Calculated properties

- Ga₄NP₃ (space group #215): r2SCAN+D4 energy of mixing ΔE_mix (reference states: GaP and GaN, both in space group F4̄3m) 166.3 meV atom⁻¹